| compound | space group | method | volume [Å³ per atom] |
|---|---|---|---|
| LiSr2C3H | P4/mbm | DFT (r2SCAN) | 14.6 |
| Rh-Cr-Sn compound Rh2CrSn | I4/mmm, tetragonal | DFT (r2SCAN) | 15.1 |
| Ta-Nb-Ir compound TaNb2Ir | Ama2, orthorhombic | DFT (r2SCAN) | 17.0 |
| Fe-Ni-Rh compound FeNi2Rh | I4/mmm, tetragonal | DFT (r2SCAN) | 11.9 |
| Ba5Sb3Cl | P63/mcm, hexagonal | r²SCAN+rVV10 | 37.9 |
| AuSbCl6 | P-1, triclinic | r²SCAN+rVV10 | 26.8 |
| Mn-Al compound MnAl5 | I4/mcm, tetragonal | DFT (r2SCAN) | 16.3 |
| indium hafnium selenide In2Hf3Se6 | C2/m, monoclinic | r²SCAN+rVV10 | 25.8 |